Computed values

compound; symmetry; theory; volume [Å³ per atom]
Ba5Al16S29; P1; HSEsol; 23
BeCoSiO4; I-4, tetragonal; r²SCAN+U; 10